Calculated properties

[HSE06+D3(BJ)//r²SCAN+rVV10] adsorbed cobalt cluster of 4 atoms on clean α-MoO3(010), lowest form found, unreacted with the surface (remark: the same calculation in r2SCAN+rVV10 missed its lab check; may include a change of the surface itself; an atom lies within the surface; the program warned about an electronic state): average energy per atom needed to remove all atoms of the cluster from the surface to vacuum as free atoms = 2.91 eV, dissociation energy into adsorbed 2-atom and 2-atom clusters = -0.86 eV
[HSE06+D3(BJ)//r²SCAN+rVV10] a 6-atom Sb cluster on bare Si(100), with buckled dimers (p(2×2)), lowest form found, unreacted with the surface (remark: the same calculation in r2SCAN+rVV10 missed its lab check): average energy per atom needed to remove all atoms of the cluster from the surface to vacuum as free atoms = 3.71 eV, dissociation energy into adsorbed 4-atom and 2-atom clusters = -0.10 eV
[HSE06+D3(BJ)//r²SCAN+rVV10] supported Al cluster (6 atoms) on clean TiO2(110) in the rutile structure, lowest form found, unreacted with the surface (remark: the same calculation in r2SCAN+rVV10 missed its lab check; a much lower form counts as reacted only by a slightly stretched bond; rests on an intact structure that is metastable against reacting with the surface; the program warned about an electronic state; depends on the slab's thickness): average energy per atom needed to remove all atoms of the cluster from the surface to vacuum as free atoms = 3.77 eV
[r²SCAN+rVV10] a 4-atom Pd cluster on α-cristobalite SiO2(101) with 2.4 OSiMe3 and 2.4 OH per nm², lowest form found, unreacted with the surface (remark: this method missed its lab check; may include a change of the surface itself; an atom lies within the surface): average energy per atom needed to remove all atoms of the cluster from the surface to vacuum as free atoms = 2.48 eV
[PBEsol] 5-atom Sb cluster on Ru(0001) covered by a full monolayer of H in fcc hollow sites, lowest form found, unreacted with the surface (remark: the same calculation in r2SCAN+rVV10 missed its lab check; a larger cell may hold a lower, longer shape): average energy per atom needed to remove all atoms of the cluster from the surface to vacuum as free atoms = 3.59 eV, dissociation energy into adsorbed 3-atom and 2-atom clusters = -0.47 eV
[PBEsol] a 5-atom Sn cluster on bare ZrN(100), lowest form found, unreacted with the surface (remark: the same calculation in r2SCAN+rVV10 missed its lab check; the program warned about an electronic state): average energy per atom needed to remove all atoms of the cluster from the surface to vacuum as free atoms = 3.67 eV
[rev-vdW-DF2] Bi6 cluster on freestanding monolayer MoS2 with one in 16 top S atoms missing, lowest form found, unreacted with the surface (remark: the same calculation in r2SCAN+rVV10 missed its lab check): average energy per atom needed to remove all atoms of the cluster from the surface to vacuum as free atoms = 2.62 eV
[PBEsol] supported Nb_5 cluster on bare c-TaN(100) with a distorted substrate, lowest form found, unreacted with the surface (remark: the same calculation in r2SCAN+rVV10 missed its lab check; rests on an intact structure that is metastable against reacting with the surface; the program warned about an electronic state; a soft, vacancy-free slab, unlike the real crystal): average energy per atom needed to remove all atoms of the cluster from the surface to vacuum as free atoms = 6.56 eV
[PBEsol] 3-atom niobium nucleus on the surface of monolayer WS2, lowest form found, unreacted with the surface (remark: the same calculation in r2SCAN+rVV10 missed its lab check; the program warned about an electronic state; a cluster changed between flat and heaped in this method): average energy per atom needed to remove all atoms of the cluster from the surface to vacuum as free atoms = 4.79 eV
[rev-vdW-DF2] a 2-atom Nb cluster on bare InP(110), lowest form found, including any reaction with the surface (remark: the same calculation in r2SCAN+rVV10 missed its lab check; an atom lies within the surface; the lowest form lies wholly beneath the top layer; it reacts with the surface, and a lower structure may well be missing; the program warned about an electronic state): average energy per atom needed to remove all atoms of the cluster from the surface to vacuum as free atoms = 6.66 eV
[PBEsol] a 2-atom Nb cluster on monolayer MoTe2, lowest form found, unreacted with the surface (remark: the same calculation in r2SCAN+rVV10 missed its lab check; rests on an intact structure that is metastable against reacting with the surface; the program warned about an electronic state; a cluster changed between flat and heaped in this method; the heaped form may be barely stable, or a saddle; the flat form isn't level): average energy per atom needed to remove all atoms of the cluster from the surface to vacuum as free atoms = 3.80 eV
[rev-vdW-DF2] Sn_n cluster (n = 2) adsorbed on a 1T-phase SnS2 monolayer, lowest form found, unreacted with the surface (remark: the same calculation in r2SCAN+rVV10 missed its lab check; the program warned about an electronic state): average energy per atom needed to remove all atoms of the cluster from the surface to vacuum as free atoms = 2.76 eV